Simulation summary

At the LAK on r²SCAN geometries level, an O atom (bonded to 1 In, 1 Ga and 2 Zn; 3.71 Å from the defect) at an O vacancy holding one H (charge -1; as H on metal; the missing O was bonded to 1 In, 1 Ga and 2 Zn; nearest metals Zn at 1.6 Å, Zn at 1.9 Å, Ga at 2.2 Å, In at 2.6 Å and Ga at 3.0 Å) in melt-quenched amorphous InGaZnO4 (quench rate 3 K/ps) (remark: such values missed their lab check; a learned potential made the glass; metals trap two of the electrons, and in HSE06 such forms are almost never as stable as charge +1) shows a C_Q(¹⁷O) of -3.79 MHz.